r²SCAN predicts that Ga4NAs2Bi in I-42m has a formation energy per atom of -0.23 eV atom⁻¹.